Computed values

[r2SCAN] MgZrZn (space group P4/nmm, no. 129): volume per atom = 19.5 Å^3/atom
[PET-OMat-S (machine-learned potential)] Ag3RhCu6 (space group Pm, no. 6): volume per atom = 14.0 Å^3/atom